{"compound": "BeO", "space_group": "#136", "method": "GGA-PBEsol", "median of the energy distribution of optical transitions [eV]": 13.66}
{"compound": "Zn₄S₃Se", "space_group": "#8", "method": "N12", "median of the energy distribution of optical transitions [eV]": 6.261}
{"compound": "Li₂RbCs₃Sb₂", "space_group": "#6", "method": "PBE0", "median of the energy distribution of optical transitions [eV]": 4.025}
{"compound": "LiRbCsSb", "space_group": "#11", "method": "rMGGAC", "median of the energy distribution of optical transitions [eV]": 3.673}
{"compound": "ScLuY₂S₆", "space_group": "#12", "method": "HSE", "median of the energy distribution of optical transitions [eV]": 6.216}
{"compound": "Li₃FrS₂", "space_group": "#164", "method": "PBE0", "median of the energy distribution of optical transitions [eV]": 8.211}
{"compound": "RuAl3", "space_group": "P42/mnm", "method": "B1WC", "median of the energy distribution of optical transitions [eV]": 3.903}
{"compound": "SrBaGeS₄", "space_group": "#11", "method": "r²SCAN", "median of the energy distribution of optical transitions [eV]": 6.833}
{"compound": "ZrTeSe₄", "space_group": "#10", "system": "Hf substituting for Zr (Hf_Zr), 1 in 4", "method": "SCAN+rVV10", "median of the energy distribution of optical transitions [eV]": 2.691}
{"compound": "Ag₂SiS₃", "space_group": "#36", "method": "DD-r2SCANH", "median of the energy distribution of optical transitions [eV]": 7.148}
{"compound": "SnC₆Si", "space_group": "#82", "method": "HSE", "median of the energy distribution of optical transitions [eV]": 8.350}
{"compound": "SrSnF6", "space_group": "R-3m", "method": "r²SCAN", "median of the energy distribution of optical transitions [eV]": 14.01}